First-principles data

gas-phase reaction Si(NMe2)4 → SiH(NMe2)3 + MeN=CH2 / transition-state theory on ωB97M-V//PBE0-D3(BJ) (remark: not checked against measurements) / log10 of the first-order rate coefficient at the high-pressure limit, in s⁻¹, at 200 °C -24.1 / log10 of the first-order rate coefficient at the high-pressure limit, in s⁻¹, at 300 °C -17.6 / log10 of the first-order rate coefficient at the high-pressure limit, in s⁻¹, at 400 °C -13.0
clean ruthenium (0001) surface, bis(ethylcyclopentadienyl)ruthenium adsorbed on a full inhibitor layer of ethanol (bound by EtOH → C2H5O* + ½ H2; 5.7 per nm²), 1.57 nm² supercell / transition-state theory on optB88-vdW//r²SCAN+rVV10 (remark: not checked against measurements; with estimated vibrations) / Arrhenius activation energy of molecular desorption at 250 °C 0.75 eV / 150 °C rate constant for desorption as the intact molecule, as log10(k/s⁻¹) 9.3 / 250 °C rate constant for desorption as the intact molecule, as log10(k/s⁻¹) 11.0 / 350 °C rate constant for desorption as the intact molecule, as log10(k/s⁻¹) 12.2
gas-phase ion-pair formation e⁻ + SiF(NMe2)3 → SiF(NMe2)2⁺ + NMe2⁻ + e⁻ / B2GP-PLYP-D3(BJ)//ωB97X-D3(BJ) (remark: not checked against measurements) / 0 K thermochemical threshold energy 9.63 eV
cation–anion codoped Pca2₁ HfO2 (Nb on 12.5% of cation sites, N on 6.25% of anion sites), zero pressure, one Hf28Nb4O60N4 SQS / HSE06 (remark: not checked against measurements) / a-axis lattice parameter 5.236 Å / b-axis lattice parameter 5.013 Å / cell length c 5.052 Å
W on In's site with added H near the interface of amorphous HfO2 on amorphous In3GaZn2O8, 1.3 Å into the amorphous In3GaZn2O8 from interface 1 / r²SCAN (remark: one site in one model; includes a wider rearrangement of the stack; not checked against measurements) / Eb(H) at constant q = +2 (vs. free H atom, Eb > 0 means bound) 2.73 eV
a single W adatom on θ-TaN(0001), with a full layer of NH in the places of the next N, unreacted with the surface / RPBE (remark: the same calculation in r2SCAN+rVV10 missed its lab check; rests on an intact structure that is metastable against reacting with the surface; an idealized termination) / adsorption energy relative to the isolated gas-phase atom (positive = exothermic) 3.58 eV
the gas-phase reaction Sn(SH)4 → Sn(SH)3 + SH / a collision-limit estimate on ωB97M(2)//PBE0-D3(BJ) (remark: not checked against measurements) / log10 of an upper bound on the high-pressure rate constant in s⁻¹ at 200 °C -13.8 / log10 of an upper bound on the high-pressure rate constant in s⁻¹ at 300 °C -8.3 / log10 of an upper bound on the high-pressure rate constant in s⁻¹ at 400 °C -4.4
Ti2CS (space group P63/mmc, no. 194), r2SCAN-relaxed structure / HSE06 + Boltzmann transport with a constant mean free path (remark: not checked against measurements) / orbital magnetoresistance with the field perpendicular to the current (three-axis average, field × mean free path = 100 T nm) 5.0 % / orbital magnetoresistance with the field perpendicular to the current (three-axis average, field × mean free path = 1000 T nm) 120 % / longitudinal Lorentz-force magnetoresistance Δρ/ρ0 (three-axis mean, B × mean free path = 100 T nm) 2.5 % / longitudinal Lorentz-force magnetoresistance Δρ/ρ0 (three-axis mean, B × mean free path = 1000 T nm) 32 %